[LDA] trigonal Pt₄S₇Se (P3m1), 2D sheet, thickness 1 layer: calculated bandgap energy = 1.68 eV
[LDA] rhombohedral dibismuth triselenide, 2D sheet, thickness 1 layer: ΔEf = -0.27 eV atom⁻¹
[rVV10] monoclinic Br₄CrCu (P2/m), 2D sheet, thickness 1 layer: density of states N(E) averaged over approximately EF ± 0.2 eV = 0.582 states/eV per atom, spin polarisation in the vicinity of the Fermi level = 89.57 %, maximum site-projected spin moment = 2.869 μB
[PBE] rhombohedral CdPbTe₂ (R3̄m), (112̄0) face, 4.5 Å thick: valence band maximum below the vacuum level = 4.94 eV
[PBEsol] rhombohedral aluminum(III) oxide (Al₂O₃) (R3̄), Ge replacing Al (GeAl) (site 2 of 3), with 6.25% germanium: total spin magnetic moment of the cell = 0.998 μB, maximum site-projected spin moment = 0.284 μB
[RPBE] MgZnSe2 (R3m), (11-20) surface, 4.1 Å film: valence band maximum below the vacuum level = 6.00 eV
[PBE] tetragonal AlCoCuMn (P4mm), (110) face, 8.3 Å thick (remark: not the ground state): specific surface energy = 1.60 J/m²
[RPBE] tetragonal CHfN₃Zr₃ (I4mm): density of states N(E) averaged over approximately EF ± 0.4 eV = 0.267 states/eV per atom
[LDA] orthorhombic CdO₂S₂Zn₃ (Amm2): ΔEf = -1.11 eV atom⁻¹
[PBEsol] orthorhombic CdMg₂O₃ (Immm), (010) face, 4.4 Å thick: specific surface energy = 0.75 J/m²
[r2SCAN+D3(BJ)-ATM] monoclinic Cl₆LuY (C2): V/N = 29.6 A^3/atom
[SevenNet-l3i5+D3(BJ) (machine-learned potential)] rhombohedral scandium orthoaluminate (ScAlO₃) (R3c): ΔEf = -3.33 eV atom⁻¹
[PBEsol] tetragonal IrNbRu₂ (P4/mmm), neutral Ru-on-Ir antisite defect (RuIr), 32 atoms per supercell, pure elements as reference: formation energy E_f = 0.84 eV
[PBE] monoclinic LuO₈Ta₂Y (P2): longitudinal sound velocity vl (polycrystalline) = 4.311 km s⁻¹, polycrystalline transverse sound velocity = 2.463 km s⁻¹, θD^el = 351.0 K
[r2SCAN] orthorhombic CdHgTe₃Zn (Imm2): electron effective mass m* = 0.06 mₑ
[GLLB-SC] InAl2As3 (P3m1), (11-20) surface, 4.1 Å film: calculated Eg^dir = 3.205 eV
[PBE+D3(BJ)] trigonal HfS₄Sn (P3m1): a-axis lattice constant = 3.635 Å, c-axis length = 11.67 Å
[PBE] rock-salt titanium(III) nitride (Fm3̄m): density of states N(E) averaged over approximately EF ± 0.4 eV = 0.393 states/eV per atom
[HSEsol] monoclinic AgCrSTe (Cm) (remark: doubtful: so small a gap may close between the k-points): calculated bandgap energy = 0.08 eV
[LDA] PdAg3 (I4/mmm), (100) surface, 8.2 Å film: density of states N(E) averaged over approximately EF ± 0.2 eV = 0.293 states/eV per atom
[PW91] monoclinic Si₈Ti₃W (C2): density of states N(E) averaged over approximately EF ± 0.4 eV = 0.408 states/eV per atom
[PBEsol] hexagonal AgO₂Y (P6₃/mmc), N replacing O (NO), substituted fraction x = 1/16: total spin magnetic moment of the cell = 1 μB, maximum site-projected spin moment = 0.401 μB
[PBEsol] S₂Se₂SnV, 2D sheet: net magnetization = 0.10 μ_B/atom
[PBE] simple cubic elemental silicon: density of states N(E) averaged over approximately EF ± 0.4 eV = 0.475 states/eV per atom
[PBEsol] monoclinic Ga₂InN₆Sc₃ (C2/m): calculated bandgap energy = 0.00 eV
[PBEsol] CaAg2GeO4 (I-42m), P substituting for O, 1 in 16 (remark: doubtful): total spin magnetic moment of the cell = 0.333 μB, maximum site-projected spin moment = 0.051 μB
[PBE] monoclinic AlAsGa₃P₃ (Cm): a-axis lattice constant = 6.810 Å, b lattice parameter = 3.934 Å, c-axis length = 13.05 Å, ρ_calc = 3.896 g/cc, average nearest-neighbor distance ⟨dNN⟩ = 2.395 Å, average nearest-neighbor distance around Ga (CN = 4) = 2.407 Å
[PBE0@PBE] γ-trisilicon tetranitride (Fd3̄m): calculated maximum bandgap in the neighbourhood of the Fermi energy = 5.434 eV, calculated HOMO-LUMO gap = 5.434 eV; vs observed: band gap = 5.05 eV (γ, spinel)
[PBEsol] trigonal MoN₂Ta (P3̄m1): lowest Γ-point phonon frequency excluding acoustic modes (imaginary reported as negative) = 172.5 1/cm
[r2SCAN+D3(BJ)] gamma-GaSe (R3m), neutral Se-on-Ga antisite (site 2 of 2), under -1% of biaxial strain in the (0001) plane, 28-atom cell, Ga-rich (remark: doubtful: it includes the strain energy of another functional's geometry): formation energy E_f = 4.70 eV
[AM05] stannic sulfide (SnS₂), neutral S-on-Sn antisite defect (SSn) in a sheet, calculated in a cell of 36 atoms: CBM depth below vacuum = 5.20 eV
[PBEsol] rhombohedral Al₂PSb (R3m), (112̄0) face, 4.1 Å thick: specific surface energy = 0.56 J/m²